Simulation summary

- ZnAu₂Sr₂Si₅ (space group Amm2, No. 38): LDA (remark: doubtful) energy of mixing from SrAuZn3 and SrAuSi3 in the I4mm structure 19.91 meV/atom
- Zn₃Au₂Sr₂Si₃ (space group C2, No. 5): HSE12+SOC (remark: doubtful: the cell and its end members may not have kept one structure) energy of mixing from SrAuZn3 and SrAuSi3 in the I4mm structure 25.48 meV/atom